{"formula": "alpha-Ta", "case": "S substitutional", "xc": "DFT (r2SCAN)", "remark": "the same calculation in PBEsol missed its lab check", "defect relaxation volume [Å³]": -1.2, "minimum dE_f/dε over defect orientations for biaxial tensile strain in the (110) plane [meV/%]": 3, "biaxial strain coefficient of the defect formation energy ((110) plane, tensile positive), highest value over all orientations [meV/%]": 21, "strain sensitivity of the defect formation energy under [100] uniaxial tensile stress, signed minimum over orientations [meV/%]": -12, "dE_f/dε for uniaxial stress ∥ [100] (ε > 0 in tension, max. over orientations) [meV/%]": 12}
{"formula": "alpha-cristobalite SiO2 (101) surface carrying 4.9 × 10¹⁴ single silanols/cm²", "case": "band of the bend of OH bonded to Si (the 2nd highest in wavenumber of 4 such; one mode per cell) at the reacting site after the step O-Ru(C5H5)* + HCOOH → O-Ru(O2CH)* + CpH (earlier: RuCp2 binds at O-H and loses Cp as CpH), A_cell = 1.6 nm²", "xc": "rev-vdW-DF2", "remark": "such values missed their lab check in r2SCAN+rVV10; the product may have lower forms", "harmonic vibrational frequency [cm⁻¹]": 985}
{"formula": "amorphous phase of In-Ga-Zn-O with 2:1:3 cation stoichiometry", "case": "Zn atom (bonded to 4 O at 1.86 to 2.03 Å), no defects, quench #3", "xc": "HSE06 on r2SCAN geometries", "remark": "such values missed their lab check; a learned potential made the glass", "⁶⁷Zn quadrupolar coupling constant C_Q [MHz]": 25.6}
{"formula": "reduced-density amorphous InGaZnO4 (ρ = 4.75 g cm⁻³)", "case": "O atom (bonded to 2 Ga and 1 Zn; to 1 Ga and 2 Zn without the defect; 2.49 Å from the defect) at an O vacancy (charge 0; the missing O was bonded to 2 In and 1 Ga; nearest metals Ga at 1.4 Å, In at 2.0 Å, In at 2.0 Å, Ga at 3.1 Å and Zn at 3.1 Å)", "xc": "LAK on r2SCAN geometries", "remark": "such values missed their lab check; a learned potential made the glass; the sign means little, as η is near 1", "¹⁷O quadrupolar coupling constant C_Q [MHz]": -4.49}
{"formula": "Co", "sg": "#194", "case": "He at an interstitial site, FM state, most stable position, He 3-fold coordinated to Co", "xc": "RPBE", "Bader charge on He [e]": -0.13, "He Bader volume [Å³]": 3.4, "magnetic moment on the He atom [μ_B]": 0.02, "change in total magnetic moment relative to the perfect crystal [μ_B]": -0.3}
{"formula": "zinc-blende InP", "sg": "F-43m", "case": "Mg on In's site next to Si on In's site, charge 0, Cs symmetry, local vibrational mode: the 11th highest of 12 found about its light atoms, in a phonon gap", "xc": "DFT (r2SCAN)", "remark": "its lab check passed, but had no case like this; further local modes may be missing", "harmonic frequency [cm⁻¹]": 203, "wavenumber ν̃ in the harmonic approximation (Si-30 replacing Si-28 on the defect's Si site) [cm⁻¹]": 202, "ω_harm (²⁶Mg substituted for ²⁴Mg at the defect Mg) [cm⁻¹]": 201}
{"formula": "reaction MoCp2Cl2(g) + 2/3 BH3(g) → Mo(s) + 2 CpH(g) + 2/3 BCl3(g)", "xc": "ωB97M(2) with measured sublimation enthalpies", "remark": "the same calculation in ωB97M-V missed its lab check", "ΔH_298K for the reaction [eV]": -0.32}
{"formula": "alpha-Al2O3", "sg": "R-3c", "case": "La on Al's site next to Y on Al's site, charge +2, spin 1, about C1 symmetry, nucleus: O with 2 Al at 1.88 to 1.95 Å, 1 O at 2.14 Å, 1 La at 2.22 Å and 1 Y at 2.26 Å, 6.04 Å from the atom with the most spin", "xc": "hybrid DFT (HSE06)", "¹⁷O isotropic hyperfine coupling constant [MHz]": -37.7, "electron–nuclear dipolar coupling constant T for ¹⁷O (A∥ = A_iso + 2T) [MHz]": -33.3, "¹⁷O NQCC [MHz]": -6.33, "quadrupolar asymmetry parameter ηQ": 0.59, "net spin within the atom's Voronoi cell [electrons]": 0.397, "net s-electron spin within the atom's projector augmented-wave sphere [electrons]": 0.012}
{"formula": "aqueous equilibrium [Cu(C2H4NO2)2(H2O)2] + C2H4NO2⁻ ⇌ [Cu(C2H4NO2)3]⁻ + 2 H2O", "case": "ligand, in any protonation state: glycinate", "xc": "PBE0-D3(BJ)/SMD//B3LYP-D4 with 12 explicit outer waters", "remark": "the same calculation in ωB97M-V/SMD missed its lab check; the method's mean absolute error on like measurements is 3.3 log units", "lg K for complex formation at 25 °C": 1.7}
{"formula": "adsorbed TaBr5 reacting with adsorbed Si to give adsorbed TaBr4 plus adsorbed SiBr on the Si-terminated (10-12) surface of TaSi2 precovered with 11.8 Si per nm²", "case": "lateral cell area: 1.53 nm²", "xc": "rev-vdW-DF2", "remark": "this method missed its lab check on clean surfaces' barriers; the clean surface was searched harder than the layer", "ΔEa,app (covered − clean), with gas-phase reference states [eV]": 0.37}
{"formula": "C1 Si1", "sg": "#186", "case": "Cl_C at the C core of the vacancy-type Frank partial dislocation, 4H polytype, b = 1/4[0001], line direction ⟨11-20⟩, fault plane (0001), lowest-energy core found, one defect every 12.3 Å along the line", "xc": "HSE06 on r2SCAN geometries", "remark": "not checked against measurements", "most stable charge state at the dislocation core with the Fermi level at mid-gap [e]": 0.00, "most stable charge state in the bulk with the Fermi level at mid-gap [e]": 3, "ε(+1/0) − E_VBM,bulk at the core [eV]": 1.20, "ε(+3/+2) − E_VBM in the bulk [eV]": 1.85, "ε(+2/+1) − E_VBM in the bulk [eV]": 2.23, "ε(+1/0) − E_VBM in the bulk [eV]": 2.52}
{"formula": "rock-salt ZnO co-doped with 8.33 at.% Li and 8.33 at.% Sc (cation basis)", "case": "zero pressure, one Zn40Li4Sc4O48 SQS", "xc": "DFT (PBEsol)", "remark": "not checked against measurements", "lattice parameter a [Å]": 4.270}
{"formula": "O vacancy with added Cl near the SiO2/Si3N4 interface", "case": "0.2 Å from interface 1 on the amorphous Si3N4 side", "xc": "hybrid DFT (HSE06)", "remark": "one site in one model; a metastable level; the defect moves or rebonds away from this site; this method missed its lab check", "0/-1 CTL referenced to the VBM of amorphous Si3N4 [eV]": 1.52}
{"formula": "the reaction MoO(OH)Br2* → MoO2Br2* + H* on Si-terminated Mo5Si3(110)", "xc": "optB88-vdW//rev-vdW-DF2", "remark": "this method puts whole depositions too far uphill", "energy of reaction with all species adsorbed separately [eV]": 0.12}
{"formula": "Mg1 O1", "sg": "#225", "case": "substitutional Hf impurity at the Mg site, M_tot = 0 μ_B at q = +2, M_tot = 1 μ_B at q = +1", "xc": "DD-r2SCAN", "remark": "such values missed their lab check", "Franck–Condon relaxation energy in charge state +2 after a vertical transition from charge state +1 [eV]": 1.37, "mean number of phonons emitted (Huang–Rhys factor) on relaxing in charge state +2 from the charge +1 geometry": 17, "effective phonon energy at charge +2, +2/+1 configuration coordinate [meV]": 80, "Franck–Condon relaxation energy in charge state +1 after a vertical transition from charge state +2 [eV]": 1.37, "mean number of phonons emitted (Huang–Rhys factor) on relaxing in charge state +1 from the charge +2 geometry": 17, "effective phonon energy at charge +1, +2/+1 configuration coordinate [meV]": 78}
{"formula": "wurtzite-phase Ga0.67Sc0.33N (0001) layer between two grounded Re (0001) contacts", "case": "8 cation planes thick, ordered alloy with zigzag chains of the rarer cation, hcp Re strained to fit the film, single domain, at the interface that the polarization points toward", "xc": "r2SCAN+rVV10", "remark": "not checked against measurements; an interface reacted", "density of atomic contacts across the interface between film-side Sc and electrode-side Re [per nm²]": 17.6, "smallest interatomic separation between film-side Sc and electrode-side Re [Å]": 2.68, "mean contact distance d(Sc_film–Re_electrode) [Å]": 3.54, "density of atomic contacts across the interface between film-side Ga and electrode-side Re [per nm²]": 21.1, "smallest interatomic separation between film-side Ga and electrode-side Re [Å]": 2.82, "mean contact distance d(Ga_film–Re_electrode) [Å]": 2.88}
{"formula": "thermal ALD of CuAl on Al/Cu-terminated η2-CuAl(001) (axes b < c < a) from [CuCl]3, then Al(C2H5)3", "case": "doses: 10 Pa for 2 s then 100 Pa for 10 s, with 5 s purges", "xc": "a mean-field microkinetic model on rev-vdW-DF2 (worse than guessing on published processes)", "remark": "this model missed its lab check; growth may be false or begin too cold, as the functionals may put it too far downhill; growth from the precursor alone may be false; saturation is unsure, as dense layers rebuild the surface; growth, off the film's composition; the amount may depend on the film's assumed reach; the co-reactant alone keeps depositing its own metal", "net Al deposition per ALD cycle at 200 °C [atoms/nm²]": 4.2, "net Cu deposition per ALD cycle at 200 °C [atoms/nm²]": 18}
{"formula": "α-AlF3(01-12) at its sixfold-coordinated site", "case": "ligand transfer F* + TiCl4 → Cl* + TiFCl3, which hands Cl to a top Al atom (originally bonded to 6 F; already with 2 Cl in place of as many F), A = 1.92 nm² per surface cell", "xc": "r2SCAN+rVV10", "ZPE correction to the adsorption energy before reaction [eV]": 0.04}
{"formula": "Al1 C1 V2", "sg": "#194", "case": "Ca diffusing by the vacancy mechanism, occupying the Al lattice site, associated with a missing Al atom", "xc": "optB86b-vdW on r2SCAN geometries", "remark": "not checked against measurements; an upper bound; activation energies built on it missed their lab check", "migration energy in the (001) plane [eV]": 0.68, "energy of the highest solute–vacancy exchange transition state above the lowest-energy solute–vacancy pair [eV]": 0.11}
{"formula": "the aqueous conversion of [CdBr(H2O)5]⁺ (distorted octahedral, singlet) to [CdBr(H2O)4]⁺ (trigonal bipyramidal, singlet)", "case": "balanced by liquid water", "xc": "LC-ωPBE-D3(BJ)/SMD//B3LYP-D4 with no outer waters", "remark": "not checked against measurements", "standard-state Gibbs free energy change (25 °C) [kJ/mol]": 0.3}
{"formula": "monoclinic HfO2", "case": "S–vacancy defect pair (S_O–V_Hf), charge -1, spin 1/2, on the O site with 3 Hf at a mean 2.08 Å, about C1 symmetry, nucleus: O with 1 S at 1.61 Å and 2 Hf at 2.12 to 2.32 Å, 1.61 Å from the atom with the most spin", "xc": "PBEsol on HSE06 geometries", "remark": "this charge is never the stable one", "¹⁷O isotropic hyperfine coupling constant [MHz]": -4.13, "electron–nuclear dipolar coupling constant T for ¹⁷O (A∥ = A_iso + 2T) [MHz]": -16.5, "¹⁷O NQCC [MHz]": -8.81, "net spin within the atom's Voronoi cell [electrons]": 0.102}
{"formula": "zircon (ZrSiO4)", "case": "Y–Y defect pair (Y_Zr–Y_Zr), charge -1, spin 1/2, about Cs symmetry, nucleus: O with 1 Si at 1.68 Å and 2 Y at 2.34 to 2.47 Å, with the most spin", "xc": "hybrid DFT (HSE06)", "p contribution to the site's PAW-sphere spin magnetisation [electrons]": 0.626}
{"formula": "ferroelectric Pca2_1 ZrO2(111) film sandwiched between Ru(0001) electrodes under short-circuit conditions", "case": "6 cation planes thick, hcp Ru strained to fit the film, abrupt single-domain model, polarization counted from cubic fluorite, with 1/2 H added for each outermost cation at its top interface, at the top electrode", "xc": "TASK on r2SCAN+rVV10 geometries", "remark": "the same calculation in r2SCAN+rVV10 missed its lab check; includes any change in the interface's bonding", "change in the interfacial barrier EC − EF on ferroelectric switching (P away from minus toward the electrode) [eV]": 0.03}
{"formula": "cubic Y2O3", "sg": "#206", "case": "substitutional Sc impurity at the Y site, charge 0, on the Y site with 6 O at 2.28 Å, atom: Y with 6 O at 2.24 to 2.34 Å, 4.0 Å from the defect", "xc": "DFT (r2SCAN)", "ground-state q_Bader(Y) [e]": 2.20, "defect-induced change in the Bader charge on yttrium [e]": 0.00}